Simulation summary

compound & case & method & remark & initial-state Ga 1s binding-energy shift (relative to its element's mean in the defect-free film) [eV] & initial-state Ga 1s binding-energy shift (relative to the same atom without the defect) [eV] \\
\hline
a-InGaZnO₄ (low density, 5.53 g/cc) & Ga atom (bonded to 4 O; 2.89 Å from the defect) at interstitial H (charge -1; as H on metal; nearest metals Ga at 1.7 Å, Ga at 2.0 Å, Zn at 2.9 Å, Ga at 2.9 Å and Ga at 3.4 Å) & r2SCAN & not checked against measurements; a learned potential made the glass; usually not the lowest form at this charge; includes a lasting rearrangement of the glass; without the cell's charged background, about 0.2 eV higher per unit of positive charge; with the core hole its sign may differ & -0.35 & -0.36 \\